Computed values

| Formula | Space group | Case | Method | Remark | Result |
|---|---|---|---|---|---|
| GeZr | Pnma | - | GGA-PBEsol | doubtful | mean density of states in a window of roughly ±0.2 eV centred on E_F 0.230 states/eV per atom |
| C2HfNb(1 1 0) | P4/mmm | 4.5 Å thick film | r2SCAN meta-GGA | - | mean density of states in a window of roughly ±0.2 eV centred on E_F 0.290 states/eV per atom |
| BCoFe(0 1 0) | Ima2 | 7.5 Å thick film | WC | - | mean density of states in a window of roughly ±0.2 eV centred on E_F 0.852 states/eV per atom; spin polarisation in the vicinity of the Fermi level -43.50 %; maximum atom-resolved spin moment 2.510 μB |
| Ti2AuCu | P4mm | (110) surface, 4.5 Å film | GGA-PBEsol | - | mean density of states in a window of roughly ±0.2 eV centred on E_F 1.241 states/eV per atom |